DFT results

Q: What does HSE give for Ag2 F2 Se1 Sr2 Te1 in P4mm, #99?
A: The atomic volume is 21.6 A^3/atom.

Task: estimate the r2SCAN+D4 result for Ca3N2 in C2/m.
Answer: atomic volume 17.0 A^3/atom

Q: What does HISS give for Sr2Au3Ge in R-3m?
A: The atomic volume is 22.9 A^3/atom.

Q: What does GGA-PBEsol give for WMo2 in P4/mmm?
A: The atomic volume is 15.4 A^3/atom.

Task: estimate the r2SCAN+D4 result for At2 Cd1 in P4_2/nmc, #137.
Answer: atomic volume 44.5 A^3/atom

Q: What does rVV10 give for Ga1 H12 N1 Si3 in R3m, #160?
A: The atomic volume is 11.8 A^3/atom.

Task: estimate the HSE result for Sb1 Sc2 Se1 in R-3m, #166.
Answer: atomic volume 22.6 A^3/atom

Q: What does GGA-PBEsol give for Mo4 Ru1 W1 in P4/mmm, #123?
A: The atomic volume is 15.1 A^3/atom.

Q: What does GFN1-xTB (tight binding) give for Sn5Ge2Si3 in R3m (at 3 GPa)?
A: The atomic volume is 26.1 A^3/atom.

Task: estimate the HSE result for Ge1 Mg1 O8 Sb2 in C2/m, #12.
Answer: atomic volume 12.6 A^3/atom

Task: estimate the PET-OMat-S (machine-learned potential) result for Mg3 O4 V1 in P2/c, #13.
Answer: atomic volume 10.0 A^3/atom

Q: What does r2SCAN+rVV10 give for Cu1 Ge3 Ni1 O8 in Cm, #8?
A: The atomic volume is 10.1 A^3/atom.